Computed values

intermetallic Mn₃Co₄Zn (R3̄m)
functional: PBEsol
lowest optical phonon at the zone centre (negative if imaginary): 146.2 cm⁻¹

yttrium titanium carbide (YTiC) (P4/nmm), on the lattice of YTiO
functional: TM
density of states within about 0.2 eV of the Fermi level: 0.826 states/eV per atom

francium cesium rubidium hydride (Fr₂Cs₃RbH₆) (Cm)
functional: r²SCAN
density: 4.027 g/cm³
mean distance to the nearest neighbour: 3.136 Å
lattice constant a: 23.35 Å
lattice constant b: 4.495 Å
lattice constant c: 7.802 Å
β of the conventional cell: 109.4 °

CdGaAsSe (R3m)
functional: PET-OMat-S (machine-learned potential)
remark: without LO-TO splitting
top optical phonon: 231 cm-1

rubidium gold fluoride (Rb₂AuF) (R3̄m)
functional: r²SCAN
energy of formation: -1.51 eV/atom

intermetallic MoPt₂Au (P4/mmm)
functional: PBEsol
energy of formation: -0.25 eV/atom

Lu₂HfIr₃Co₃In₃ (Imm2)
functional: HSE06
remark: not the ground state
density of states within about 0.4 eV of the Fermi level: 0.442 states/eV per atom
spin polarisation near the Fermi level: -8.75 %
largest spin moment on one atom: 1.699 μB
energy of mixing from LuIrCoIn and HfIrCoIn in the F-43m structure: -135.5 meV/atom

Nb₂W₂CN₃ (Pmm2)
functional: HSE03
density of states within about 0.2 eV of the Fermi level: 0.252 states/eV per atom

HfZrPt2Se4Te4 (C2/m)
functional: rVV10
density: 7.869 g/cm³
mean distance to the nearest neighbour: 2.745 Å
lattice constant a: 24.81 Å
lattice constant b: 3.891 Å
lattice constant c: 6.747 Å
β of the conventional cell: 105.7 °

intermetallic MgCdZn₂ (I4/mmm)
functional: PET-MAD-S 1.6 (machine-learned potential)
remark: without LO-TO splitting
top optical phonon: 231 cm-1

GaB₄As₅ (Cm)
functional: MACE-MPA-0 (machine-learned potential)
energy of formation: 0.05 eV/atom

MnFeSi4 (P4/mmm)
functional: PBEsol+DMFT
largest lasting moment of a d shell in the paramagnet: 0.438 μB
largest instantaneous moment of a d shell: 1.800 μB
mass enhancement of the quasiparticles: 1.488

intermetallic Au₂AgIn₂Sn (P4̄m2), -2.25% biaxial strain in the (001) plane
functional: rMS-RPBEl
remark: doubtful
energy relative to the unstrained cell: 3.336 meV/atom

intermetallic MgTi₂Rh₃ (P4/mmm)
functional: OFR2
remark: doubtful: it includes the strain energy of another functional's geometry
energy of formation: -0.77 eV/atom

Ga₂AlB₃N₂P₄ (Cm), +1.5% biaxial strain in the (001) plane
functional: r²SCANh
computed smallest direct gap: 1.046 eV

AgGaTe2 (R3m), on the lattice of AgInTe2
functional: WC
density of states within about 0.2 eV of the Fermi level: 0.287 states/eV per atom
mean Fermi velocity: 3.151 10⁵ m/s

intermetallic Zr₃AgZn₂ (P4mm)
functional: LDA
computed band gap: 0.00 eV

zinc mercury selenide (ZnHg₃Se₄) (P4̄3m)
functional: PBEsol
volume: 27.2 Å³/atom

scandium zirconium vanadium antimonide (ScZrV₂Sb₂) (I4mm)
functional: PBEsol
elastic constant C33: 220.8 GPa
elastic constant C44: 48.43 GPa
Poisson's ratio (Hill average): 0.304
longitudinal speed of sound in a polycrystal: 5.347 km/s
transverse speed of sound in a polycrystal: 2.840 km/s
elastic Debye temperature: 354.8 K

K2BaTa2O7 (I4/mmm), at 8 GPa
functional: optB88-vdW
computed smallest direct gap: 2.591 eV

TaWGeSi₃ (P4mm)
functional: rev-vdW-DF2
density of states within about 0.2 eV of the Fermi level: 0.225 states/eV per atom

intermetallic TaPt₃ (Pm3̄m), on the lattice of TaRu3
functional: WC
computed band gap: 0.00 eV

AlB₃P₄ (R3m)
functional: SevenNet-0 (machine-learned potential)
volume: 13.5 Å³/atom

Pt3Te2 (R32)
functional: PBEsol
elastic constant C33: 191.4 GPa
elastic constant C44: 31.07 GPa
Drude plasma energy (mean over directions): 3.631 eV
Drude plasma energy (in the basal plane): 3.615 eV
Drude plasma energy (along c): 3.662 eV
resistivity times mean free path, ρλ (mean over directions): 23.06 10⁻¹⁶ Ω m²

KTlI2 (R3m), +3% uniaxial strain along [11-20]
functional: PET-OMat-S (machine-learned potential)
volume: 46.7 Å³/atom

Rb₂SeCl₄IBr (I4mm), +2.4% biaxial strain in the (110) plane
functional: PBEsol+D3(BJ)
energy relative to the unstrained cell: 2.105 meV/atom
mean in-plane stress, positive in tension: 0.623 GPa

yttrium indium selenide (YInSe₃) (Pnma)
functional: MACE-MPA-0 (machine-learned potential)
volume: 25.9 Å³/atom

strontium zinc bismuth arsenide (Sr₂ZnBiAs) (Cmc2₁)
functional: PET-OMat-S+D3(BJ) (machine-learned potential)
bulk modulus: 36 GPa

MgMn₆Se₅Te₂ (R3m), on the lattice of MgZn6Se5Te2
functional: PBEsol+DMFT
largest lasting moment of a d shell in the paramagnet: 4.777 μB
largest instantaneous moment of a d shell: 4.800 μB

intermetallic V₂Sn (I4/mmm)
functional: rVV10
remark: without LO-TO splitting
top optical phonon: 266 cm-1

calcium zinc silicide (CaZn₂Si₂) (I4/mmm)
functional: HSE06
density of states within about 0.4 eV of the Fermi level: 0.162 states/eV per atom

cobalt vanadium silicide (Co₂VSi₃) (P4̄m2)
functional: r²SCAN
volume: 12.9 Å³/atom